formula & system & functional & remark & common logarithm of the net per-site reaction rate in s⁻¹ at 150 °C, competition from other reactions ignored & common logarithm of the net per-site reaction rate in s⁻¹ at 250 °C, competition from other reactions ignored & common logarithm of the net per-site reaction rate in s⁻¹ at 350 °C, competition from other reactions ignored \\
\hline
amorphous SiO$_2$ with 4.1 OH per 100 Å² of surface & reaction O-[C4H12NSi]* + Ru(EtCp)2 → O-Ru(EtCp)* + [C4H12NSi]EtCp (Ru(EtCp)2 = bis(ethylcyclopentadienyl)ruthenium) at a full inhibitor layer of bis(dimethylamino)dimethylsilane (bound by SiMe2(NMe2)2 + H* → SiC4H12N* + C2H7N; 2.1 per nm²), supercell area 1.45 nm², p$_{gas}$ = 10 Pa & transition-state theory on rev-vdW-DF2//r2SCAN+rVV10 & not checked against measurements; from a constrained structure, not a true saddle; one patch of a glass that a learned potential made; the final products' energy is unknown; the slab has a lower form; with estimated vibrations & -45.4 & -37.4 & -31.9 \\